Computed values

r2SCAN gives ErMn2 (P63/mmc, no. 194) (remark: 4f moments left out) a maximum magnetic moment on an individual atom of 3.83 μ_B, a magnetic polarization J of 0.00 T, an absolute DOS spin polarization at E_F of 0.00 % and a FM stabilisation energy against the most favourable competing order of -271 meV per magnetic atom. Experiment gives it a saturation moment per atom of 2.63 μB (C14, magnetization).
r2SCAN predicts that Zr2Cr3Si5 (P-4m2, no. 115) has a maximum magnetic moment on an individual atom of 2.42 μ_B, a magnetic polarization J of 0.00 T, an absolute DOS spin polarization at E_F of 0.00 % and a FM stabilisation energy against the most favourable competing order of -51 meV per magnetic atom.
r2SCAN gives CaCr2Bi2 (P21/m, no. 11) a maximum magnetic moment on an individual atom of 3.27 μ_B, a magnetic polarization J of 0.00 T and an absolute DOS spin polarization at E_F of 0.00 %.
r2SCAN+U gives CaNiIn2O5 (Pmc21, no. 26) (remark: the magnetic order is undecided) a maximum magnetic moment on an individual atom of 1.71 μ_B, a magnetic polarization J of 0.00 T and a FM stabilisation energy against the most favourable competing order of -38 meV per magnetic atom.
r2SCAN+U gives Li4Ni3Pd3Nb2O16 (Cm, no. 8) a maximum magnetic moment on an individual atom of 1.67 μ_B, a magnetic polarization J of 0.00 T and a FM stabilisation energy against the most favourable competing order of -3 meV per magnetic atom.
r2SCAN+U predicts that NaFeAl4O8 (P2/m, no. 10) has a maximum magnetic moment on an individual atom of 3.88 μ_B, a magnetic polarization J of 0.00 T and a FM stabilisation energy against the most favourable competing order of -161 meV per magnetic atom.
r2SCAN gives NbFeBe4 (F-43m, no. 216) a maximum magnetic moment on an individual atom of 1.71 μ_B, a magnetic polarization J of 0.00 T, an absolute DOS spin polarization at E_F of 0.00 % and a FM stabilisation energy against the most favourable competing order of -102 meV per magnetic atom.
r2SCAN predicts that CuIr3O8 (Immm, no. 71) (remark: the magnetic order is undecided) has a maximum magnetic moment on an individual atom of 0.78 μ_B, a magnetic polarization J of 0.22 T, an absolute DOS spin polarization at E_F of 9 % and a FM stabilisation energy against the most favourable competing order of 4 meV per magnetic atom.
r2SCAN+rVV10 gives LaGa2P3 (P3m1) a maximum magnetic moment on an individual atom of 0.28 μ_B, a magnetic polarization J of 0.00 T, an absolute DOS spin polarization at E_F of 21 % and a FM stabilisation energy against the most favourable competing order of 28 meV per magnetic atom.
r2SCAN+rVV10 gives SmBe2ScS5 (Cm, no. 8) (remark: 4f moments left out; the magnetic order is undecided) a maximum magnetic moment on an individual atom of 0.19 μ_B, a magnetic polarization J of 0.00 T, an absolute DOS spin polarization at E_F of 13 % and a FM stabilisation energy against the most favourable competing order of 2 meV per magnetic atom.
HSE06 gives CaMgMnN2 (P-3m1, no. 164) a maximum magnetic moment on an individual atom of 3.85 μ_B, a magnetic polarization J of 0.00 T and a FM stabilisation energy against the most favourable competing order of -433 meV per magnetic atom.
r2SCAN gives Ir2O3F (P-1, no. 2) (remark: the magnetic order is undecided) a maximum magnetic moment on an individual atom of 0.12 μ_B, a magnetic polarization J of 0.03 T, an absolute DOS spin polarization at E_F of 0.00 % and a FM stabilisation energy against the most favourable competing order of 0.0 meV per magnetic atom.